{"compound": "ScRuGe", "space_group": "P-62m", "system": "at the r2SCAN equilibrium geometry", "method": "r2SCAN + spin-orbit coupling + Boltzmann transport with a constant relaxation time", "remark": "the same calculation in r2SCAN missed its lab check on Hall coefficients for a constant mean free path; the mean Hall coefficient's sign depends on the scattering that is assumed; so anisotropic that a polycrystal's value can lie far from the mean; numerically unsure, as it hardly conducts in one direction", "ordinary Hall coefficient R_0 at 295 K in a weak field parallel to a (negative for electron-like carriers) [×10⁻¹⁰ m³/C]": 2.18, "ordinary Hall coefficient R_0 in the low-field limit (T = 295 K, H ∥ c, negative for electrons) [×10⁻¹⁰ m³/C]": 42.6, "direction-averaged ordinary low-field Hall coefficient R_H at 295 K (negative for electrons) [×10⁻¹⁰ m³/C]": 15.7}
{"compound": "NbNiP2", "space_group": "Pnma", "system": "at the r2SCAN equilibrium geometry, lattice constants ordered b < a < c", "method": "PBEsol + Boltzmann transport with a constant mean free path", "remark": "the same calculation in r2SCAN missed its lab check", "ordinary Hall coefficient R_0 at 295 K in a weak field parallel to a (negative for electron-like carriers) [×10⁻¹⁰ m³/C]": 10.5, "ordinary low-field Hall coefficient R_H for B ∥ b at 295 K (negative for electrons) [×10⁻¹⁰ m³/C]": 1.27, "ordinary Hall coefficient R_0 in the low-field limit (T = 295 K, H ∥ c, negative for electrons) [×10⁻¹⁰ m³/C]": 0.509, "direction-averaged ordinary low-field Hall coefficient R_H at 295 K (negative for electrons) [×10⁻¹⁰ m³/C]": 4.08}
{"compound": "AlTi4N3", "space_group": "P63/mmc", "system": "r2SCAN structure", "method": "PBEsol + Boltzmann transport with a constant relaxation time", "remark": "the same calculation in r2SCAN missed its lab check on Hall coefficients for a constant mean free path; a component's sign depends on the scattering that is assumed", "ordinary Hall coefficient R_0 at 295 K in a weak field parallel to a (negative for electron-like carriers) [×10⁻¹⁰ m³/C]": -23.0, "ordinary Hall coefficient R_0 in the low-field limit (T = 295 K, H ∥ c, negative for electrons) [×10⁻¹⁰ m³/C]": -35.3, "direction-averaged ordinary low-field Hall coefficient R_H at 295 K (negative for electrons) [×10⁻¹⁰ m³/C]": -27.1}
{"compound": "LaRhIn", "space_group": "P-62m", "system": "at the r2SCAN equilibrium geometry", "method": "r2SCAN + spin-orbit coupling + Boltzmann transport with a constant relaxation time", "remark": "the same calculation in r2SCAN missed its lab check on Hall coefficients for a constant mean free path; a component's sign depends on the scattering that is assumed", "ordinary Hall coefficient R_0 at 295 K in a weak field parallel to a (negative for electron-like carriers) [×10⁻¹⁰ m³/C]": -2.54, "ordinary Hall coefficient R_0 in the low-field limit (T = 295 K, H ∥ c, negative for electrons) [×10⁻¹⁰ m³/C]": -3.76, "direction-averaged ordinary low-field Hall coefficient R_H at 295 K (negative for electrons) [×10⁻¹⁰ m³/C]": -2.95}
{"compound": "alpha-PdBi2", "system": "crystal structure from r²SCAN, cell edges b, c, a in order of increasing length", "method": "r2SCAN + Boltzmann transport with a constant relaxation time", "remark": "this method missed its lab check on Hall coefficients for a constant mean free path", "direction-averaged ordinary low-field Hall coefficient R_H at 295 K (negative for electrons) [×10⁻¹⁰ m³/C]": 2.63}
{"compound": "1T-RhTe2", "space_group": "P-3m1", "system": "r2SCAN structure", "method": "r2SCAN + spin-orbit coupling + Boltzmann transport with a constant relaxation time", "remark": "the same calculation in r2SCAN missed its lab check on Hall coefficients for a constant mean free path; without dispersion, so weakly bound layers or chains may lie too far apart", "ordinary Hall coefficient R_0 at 295 K in a weak field parallel to a (negative for electron-like carriers) [×10⁻¹⁰ m³/C]": -0.190, "ordinary Hall coefficient R_0 in the low-field limit (T = 295 K, H ∥ c, negative for electrons) [×10⁻¹⁰ m³/C]": 0.728, "direction-averaged ordinary low-field Hall coefficient R_H at 295 K (negative for electrons) [×10⁻¹⁰ m³/C]": 0.116}
{"compound": "Pu2C3-type Y2C3", "system": "at the r2SCAN equilibrium geometry", "method": "LAK + Boltzmann transport with a constant relaxation time", "remark": "the same calculation in r2SCAN missed its lab check on Hall coefficients for a constant mean free path", "ordinary Hall coefficient for ω_cτ ≪ 1 at 295 K (R_H < 0 for electrons) [×10⁻¹⁰ m³/C]": 23.1}
{"compound": "K3Au5Tl", "space_group": "Imma", "system": "at the r2SCAN equilibrium geometry, lattice constants ordered a < c < b", "method": "LAK + Boltzmann transport with a constant relaxation time", "remark": "the same calculation in r2SCAN missed its lab check on Hall coefficients for a constant mean free path", "ordinary Hall coefficient R_0 at 295 K in a weak field parallel to a (negative for electron-like carriers) [×10⁻¹⁰ m³/C]": -21.5, "ordinary low-field Hall coefficient R_H for B ∥ b at 295 K (negative for electrons) [×10⁻¹⁰ m³/C]": -13.4, "ordinary Hall coefficient R_0 in the low-field limit (T = 295 K, H ∥ c, negative for electrons) [×10⁻¹⁰ m³/C]": -2.37, "direction-averaged ordinary low-field Hall coefficient R_H at 295 K (negative for electrons) [×10⁻¹⁰ m³/C]": -12.4}
{"compound": "Zr3O", "space_group": "R32", "system": "at the r2SCAN equilibrium geometry", "method": "r2SCAN + Boltzmann transport with a constant relaxation time", "remark": "this method missed its lab check on Hall coefficients for a constant mean free path; so anisotropic that a polycrystal's value can lie far from the mean", "ordinary Hall coefficient R_0 at 295 K in a weak field parallel to a (negative for electron-like carriers) [×10⁻¹⁰ m³/C]": -10.1, "ordinary Hall coefficient R_0 in the low-field limit (T = 295 K, H ∥ c, negative for electrons) [×10⁻¹⁰ m³/C]": 2.32, "direction-averaged ordinary low-field Hall coefficient R_H at 295 K (negative for electrons) [×10⁻¹⁰ m³/C]": -5.99}
{"compound": "Hf3Au2Al", "space_group": "Fd-3m", "system": "at the r2SCAN equilibrium geometry", "method": "HSE06 + Boltzmann transport with a constant mean free path", "remark": "the same calculation in r2SCAN missed its lab check", "ordinary Hall coefficient for ω_cτ ≪ 1 at 295 K (R_H < 0 for electrons) [×10⁻¹⁰ m³/C]": -0.495}
{"compound": "Hf5Si3", "space_group": "P63/mcm", "system": "at the r2SCAN equilibrium geometry", "method": "r2SCAN + Boltzmann transport with a constant mean free path", "remark": "this method missed its lab check; the mean Hall coefficient's sign depends on the scattering that is assumed; the bands' parts of the mean Hall coefficient nearly cancel, so unequal scattering could change even its sign", "ordinary Hall coefficient R_0 at 295 K in a weak field parallel to a (negative for electron-like carriers) [×10⁻¹⁰ m³/C]": -1.67, "ordinary Hall coefficient R_0 in the low-field limit (T = 295 K, H ∥ c, negative for electrons) [×10⁻¹⁰ m³/C]": -1.32, "direction-averaged ordinary low-field Hall coefficient R_H at 295 K (negative for electrons) [×10⁻¹⁰ m³/C]": -1.55}
{"compound": "NiAs-type NiBi", "system": "at the r2SCAN equilibrium geometry", "method": "LAK + Boltzmann transport with a constant relaxation time", "remark": "the same calculation in r2SCAN missed its lab check on Hall coefficients for a constant mean free path", "ordinary Hall coefficient R_0 at 295 K in a weak field parallel to a (negative for electron-like carriers) [×10⁻¹⁰ m³/C]": -0.492, "ordinary Hall coefficient R_0 in the low-field limit (T = 295 K, H ∥ c, negative for electrons) [×10⁻¹⁰ m³/C]": -1.59, "direction-averaged ordinary low-field Hall coefficient R_H at 295 K (negative for electrons) [×10⁻¹⁰ m³/C]": -0.857}
{"compound": "ZrNiH", "space_group": "Cmcm", "system": "r2SCAN structure, axes a < c < b", "method": "LAK + Boltzmann transport with a constant mean free path", "remark": "the same calculation in r2SCAN missed its lab check; so anisotropic that a polycrystal's value can lie far from the mean", "ordinary Hall coefficient R_0 at 295 K in a weak field parallel to a (negative for electron-like carriers) [×10⁻¹⁰ m³/C]": -0.342, "ordinary low-field Hall coefficient R_H for B ∥ b at 295 K (negative for electrons) [×10⁻¹⁰ m³/C]": 0.355, "ordinary Hall coefficient R_0 in the low-field limit (T = 295 K, H ∥ c, negative for electrons) [×10⁻¹⁰ m³/C]": 1.56, "direction-averaged ordinary low-field Hall coefficient R_H at 295 K (negative for electrons) [×10⁻¹⁰ m³/C]": 0.526}
{"compound": "LaNi4Si", "space_group": "Cmmm", "system": "r2SCAN cell and atomic positions, with b > a > c", "method": "r2SCAN + Boltzmann transport with a constant mean free path", "remark": "this method missed its lab check", "ordinary Hall coefficient R_0 at 295 K in a weak field parallel to a (negative for electron-like carriers) [×10⁻¹⁰ m³/C]": -0.711, "ordinary low-field Hall coefficient R_H for B ∥ b at 295 K (negative for electrons) [×10⁻¹⁰ m³/C]": 0.249, "ordinary Hall coefficient R_0 in the low-field limit (T = 295 K, H ∥ c, negative for electrons) [×10⁻¹⁰ m³/C]": -2.80, "direction-averaged ordinary low-field Hall coefficient R_H at 295 K (negative for electrons) [×10⁻¹⁰ m³/C]": -1.09}
{"compound": "Y2RhSi3", "space_group": "P63/mmc", "system": "at the r2SCAN equilibrium geometry", "method": "HSE06 + Boltzmann transport with a constant relaxation time", "remark": "the same calculation in r2SCAN missed its lab check on Hall coefficients for a constant mean free path", "ordinary Hall coefficient R_0 at 295 K in a weak field parallel to a (negative for electron-like carriers) [×10⁻¹⁰ m³/C]": 2.86, "ordinary Hall coefficient R_0 in the low-field limit (T = 295 K, H ∥ c, negative for electrons) [×10⁻¹⁰ m³/C]": 30.9, "direction-averaged ordinary low-field Hall coefficient R_H at 295 K (negative for electrons) [×10⁻¹⁰ m³/C]": 12.2}
{"compound": "Nb4CoP", "space_group": "P4/mcc", "system": "at the r2SCAN equilibrium geometry", "method": "PBEsol + Boltzmann transport with a constant mean free path", "remark": "the same calculation in r2SCAN missed its lab check; the mean Hall coefficient's sign depends on the scattering that is assumed", "ordinary Hall coefficient R_0 at 295 K in a weak field parallel to a (negative for electron-like carriers) [×10⁻¹⁰ m³/C]": 1.25, "ordinary Hall coefficient R_0 in the low-field limit (T = 295 K, H ∥ c, negative for electrons) [×10⁻¹⁰ m³/C]": 2.05, "direction-averaged ordinary low-field Hall coefficient R_H at 295 K (negative for electrons) [×10⁻¹⁰ m³/C]": 1.52}
{"compound": "CaPtSb", "space_group": "Pnma", "system": "at the r2SCAN equilibrium geometry, lattice constants ordered b < a < c", "method": "r2SCAN + Boltzmann transport with a constant mean free path", "remark": "this method missed its lab check; a component's sign depends on the scattering that is assumed; so anisotropic that a polycrystal's value can lie far from the mean", "ordinary Hall coefficient R_0 at 295 K in a weak field parallel to a (negative for electron-like carriers) [×10⁻¹⁰ m³/C]": 5.84, "ordinary low-field Hall coefficient R_H for B ∥ b at 295 K (negative for electrons) [×10⁻¹⁰ m³/C]": -2.54, "ordinary Hall coefficient R_0 in the low-field limit (T = 295 K, H ∥ c, negative for electrons) [×10⁻¹⁰ m³/C]": 3.39, "direction-averaged ordinary low-field Hall coefficient R_H at 295 K (negative for electrons) [×10⁻¹⁰ m³/C]": 2.23}
{"compound": "Y3Os", "space_group": "Pnma", "system": "r2SCAN cell and atomic positions, with b > a > c", "method": "LAK + Boltzmann transport with a constant relaxation time", "remark": "the same calculation in r2SCAN missed its lab check on Hall coefficients for a constant mean free path", "ordinary Hall coefficient R_0 at 295 K in a weak field parallel to a (negative for electron-like carriers) [×10⁻¹⁰ m³/C]": -3.23, "ordinary low-field Hall coefficient R_H for B ∥ b at 295 K (negative for electrons) [×10⁻¹⁰ m³/C]": -10.8, "ordinary Hall coefficient R_0 in the low-field limit (T = 295 K, H ∥ c, negative for electrons) [×10⁻¹⁰ m³/C]": -0.946, "direction-averaged ordinary low-field Hall coefficient R_H at 295 K (negative for electrons) [×10⁻¹⁰ m³/C]": -5.01}
{"compound": "V2CAs", "space_group": "P63/mmc", "system": "r2SCAN structure", "method": "LAK + Boltzmann transport with a constant relaxation time", "remark": "the same calculation in r2SCAN missed its lab check on Hall coefficients for a constant mean free path", "ordinary Hall coefficient R_0 at 295 K in a weak field parallel to a (negative for electron-like carriers) [×10⁻¹⁰ m³/C]": -1.92, "ordinary Hall coefficient R_0 in the low-field limit (T = 295 K, H ∥ c, negative for electrons) [×10⁻¹⁰ m³/C]": -2.22, "direction-averaged ordinary low-field Hall coefficient R_H at 295 K (negative for electrons) [×10⁻¹⁰ m³/C]": -2.02}
{"compound": "SrNiIn4", "space_group": "Cmcm", "system": "at the r2SCAN equilibrium geometry, lattice constants ordered a < c < b", "method": "HSE06 + Boltzmann transport with a constant mean free path", "remark": "the same calculation in r2SCAN missed its lab check", "ordinary Hall coefficient R_0 at 295 K in a weak field parallel to a (negative for electron-like carriers) [×10⁻¹⁰ m³/C]": -1.29, "ordinary low-field Hall coefficient R_H for B ∥ b at 295 K (negative for electrons) [×10⁻¹⁰ m³/C]": 0.840, "ordinary Hall coefficient R_0 in the low-field limit (T = 295 K, H ∥ c, negative for electrons) [×10⁻¹⁰ m³/C]": 2.21, "direction-averaged ordinary low-field Hall coefficient R_H at 295 K (negative for electrons) [×10⁻¹⁰ m³/C]": 0.586}
{"compound": "Mg2Ir5SiB2", "space_group": "P4/mbm", "system": "at the r2SCAN equilibrium geometry", "method": "HSE06 + Boltzmann transport with a constant mean free path", "remark": "the same calculation in r2SCAN missed its lab check; the mean Hall coefficient's sign depends on the scattering that is assumed; so anisotropic that a polycrystal's value can lie far from the mean", "ordinary Hall coefficient R_0 at 295 K in a weak field parallel to a (negative for electron-like carriers) [×10⁻¹⁰ m³/C]": 4.15, "ordinary Hall coefficient R_0 in the low-field limit (T = 295 K, H ∥ c, negative for electrons) [×10⁻¹⁰ m³/C]": -7.97, "direction-averaged ordinary low-field Hall coefficient R_H at 295 K (negative for electrons) [×10⁻¹⁰ m³/C]": 0.109}
{"compound": "Sc2Os5B4", "space_group": "Pbam", "system": "r2SCAN cell and atomic positions, with b > a > c", "method": "LAK + Boltzmann transport with a constant relaxation time", "remark": "the same calculation in r2SCAN missed its lab check on Hall coefficients for a constant mean free path; so anisotropic that a polycrystal's value can lie far from the mean", "ordinary Hall coefficient R_0 at 295 K in a weak field parallel to a (negative for electron-like carriers) [×10⁻¹⁰ m³/C]": 7.38, "ordinary low-field Hall coefficient R_H for B ∥ b at 295 K (negative for electrons) [×10⁻¹⁰ m³/C]": -45.8, "ordinary Hall coefficient R_0 in the low-field limit (T = 295 K, H ∥ c, negative for electrons) [×10⁻¹⁰ m³/C]": -21.8, "direction-averaged ordinary low-field Hall coefficient R_H at 295 K (negative for electrons) [×10⁻¹⁰ m³/C]": -20.1}
{"compound": "Hf6NiSb2", "space_group": "P-62m", "system": "at the r2SCAN equilibrium geometry", "method": "r2SCAN + spin-orbit coupling + Boltzmann transport with a constant mean free path", "remark": "the same calculation in r2SCAN missed its lab check; so anisotropic that a polycrystal's value can lie far from the mean", "ordinary Hall coefficient R_0 at 295 K in a weak field parallel to a (negative for electron-like carriers) [×10⁻¹⁰ m³/C]": -0.757, "ordinary Hall coefficient R_0 in the low-field limit (T = 295 K, H ∥ c, negative for electrons) [×10⁻¹⁰ m³/C]": 71.3, "direction-averaged ordinary low-field Hall coefficient R_H at 295 K (negative for electrons) [×10⁻¹⁰ m³/C]": 23.3}
{"compound": "RhB", "space_group": "P63/mmc", "system": "at the r2SCAN equilibrium geometry", "method": "PBEsol + Boltzmann transport with a constant relaxation time", "remark": "the same calculation in r2SCAN missed its lab check on Hall coefficients for a constant mean free path; a component's sign depends on the scattering that is assumed", "ordinary Hall coefficient R_0 at 295 K in a weak field parallel to a (negative for electron-like carriers) [×10⁻¹⁰ m³/C]": 2.72, "ordinary Hall coefficient R_0 in the low-field limit (T = 295 K, H ∥ c, negative for electrons) [×10⁻¹⁰ m³/C]": 0.692, "direction-averaged ordinary low-field Hall coefficient R_H at 295 K (negative for electrons) [×10⁻¹⁰ m³/C]": 2.05}
{"compound": "Mo5Ge3C", "space_group": "P63/mcm", "system": "at the r2SCAN equilibrium geometry", "method": "HSE06 + Boltzmann transport with a constant mean free path", "remark": "the same calculation in r2SCAN missed its lab check; so anisotropic that a polycrystal's value can lie far from the mean", "ordinary Hall coefficient R_0 at 295 K in a weak field parallel to a (negative for electron-like carriers) [×10⁻¹⁰ m³/C]": -0.755, "ordinary Hall coefficient R_0 in the low-field limit (T = 295 K, H ∥ c, negative for electrons) [×10⁻¹⁰ m³/C]": -9.63, "direction-averaged ordinary low-field Hall coefficient R_H at 295 K (negative for electrons) [×10⁻¹⁰ m³/C]": -3.71}
{"compound": "Hf2NiP", "space_group": "P21/m", "system": "at the r2SCAN equilibrium geometry, lattice constants ordered b < a < c", "method": "r2SCAN + spin-orbit coupling + Boltzmann transport with a constant relaxation time", "remark": "the same calculation in r2SCAN missed its lab check on Hall coefficients for a constant mean free path; a component's sign depends on the scattering that is assumed; so anisotropic that a polycrystal's value can lie far from the mean", "direction-averaged ordinary low-field Hall coefficient R_H at 295 K (negative for electrons) [×10⁻¹⁰ m³/C]": 3.30}
{"compound": "Nb4CoSi", "space_group": "P4/mcc", "system": "at the r2SCAN equilibrium geometry", "method": "r2SCAN + spin-orbit coupling + Boltzmann transport with a constant relaxation time", "remark": "the same calculation in r2SCAN missed its lab check on Hall coefficients for a constant mean free path; a component's sign depends on the scattering that is assumed", "ordinary Hall coefficient R_0 at 295 K in a weak field parallel to a (negative for electron-like carriers) [×10⁻¹⁰ m³/C]": 2.73, "ordinary Hall coefficient R_0 in the low-field limit (T = 295 K, H ∥ c, negative for electrons) [×10⁻¹⁰ m³/C]": 2.01, "direction-averaged ordinary low-field Hall coefficient R_H at 295 K (negative for electrons) [×10⁻¹⁰ m³/C]": 2.49}
{"compound": "KRh2P2", "space_group": "I4/mmm", "system": "at the r2SCAN equilibrium geometry", "method": "r2SCAN + spin-orbit coupling + Boltzmann transport with a constant relaxation time", "remark": "the same calculation in r2SCAN missed its lab check on Hall coefficients for a constant mean free path; a component's sign depends on the scattering that is assumed; so anisotropic that a polycrystal's value can lie far from the mean; numerically unsure, as it hardly conducts in one direction", "ordinary Hall coefficient R_0 at 295 K in a weak field parallel to a (negative for electron-like carriers) [×10⁻¹⁰ m³/C]": 1.70, "ordinary Hall coefficient R_0 in the low-field limit (T = 295 K, H ∥ c, negative for electrons) [×10⁻¹⁰ m³/C]": -5.26, "direction-averaged ordinary low-field Hall coefficient R_H at 295 K (negative for electrons) [×10⁻¹⁰ m³/C]": -0.617}
{"compound": "Mg", "space_group": "I4/mmm", "system": "at the r2SCAN equilibrium geometry", "method": "LAK + Boltzmann transport with a constant relaxation time", "remark": "the same calculation in r2SCAN missed its lab check on Hall coefficients for a constant mean free path; in the main functional it relaxed into a higher symmetry; the lattice has imaginary phonons at 295 K in one or more functionals", "ordinary Hall coefficient R_0 at 295 K in a weak field parallel to a (negative for electron-like carriers) [×10⁻¹⁰ m³/C]": -0.487, "ordinary Hall coefficient R_0 in the low-field limit (T = 295 K, H ∥ c, negative for electrons) [×10⁻¹⁰ m³/C]": -0.488, "direction-averaged ordinary low-field Hall coefficient R_H at 295 K (negative for electrons) [×10⁻¹⁰ m³/C]": -0.487}
{"compound": "B2 PdIn", "system": "at the r2SCAN equilibrium geometry", "method": "HSE06 + Boltzmann transport with a constant mean free path", "remark": "the same calculation in r2SCAN missed its lab check", "ordinary Hall coefficient for ω_cτ ≪ 1 at 295 K (R_H < 0 for electrons) [×10⁻¹⁰ m³/C]": 0.670}
{"compound": "Ta2Te3", "space_group": "C2/m", "system": "r2SCAN structure, axes b < c < a", "method": "r2SCAN + spin-orbit coupling + Boltzmann transport with a constant mean free path", "remark": "the same calculation in r2SCAN missed its lab check; without dispersion, so weakly bound layers or chains may lie too far apart; so anisotropic that a polycrystal's value can lie far from the mean", "direction-averaged ordinary low-field Hall coefficient R_H at 295 K (negative for electrons) [×10⁻¹⁰ m³/C]": -15.9}
{"compound": "LuPtAs", "space_group": "P63/mmc", "system": "r2SCAN structure", "method": "LAK + Boltzmann transport with a constant mean free path", "remark": "the same calculation in r2SCAN missed its lab check; so anisotropic that a polycrystal's value can lie far from the mean", "ordinary Hall coefficient R_0 at 295 K in a weak field parallel to a (negative for electron-like carriers) [×10⁻¹⁰ m³/C]": -5.87, "ordinary Hall coefficient R_0 in the low-field limit (T = 295 K, H ∥ c, negative for electrons) [×10⁻¹⁰ m³/C]": 26.1, "direction-averaged ordinary low-field Hall coefficient R_H at 295 K (negative for electrons) [×10⁻¹⁰ m³/C]": 4.78}